Computed values

- In2SnS (I-42d): HSEsol magnetization M 0.00 μB per atom
- Sc2MgN(0001) slab (P63/mmc): RPBE oxygen adsorption energy calculated with the RPBE functional -3.247 eV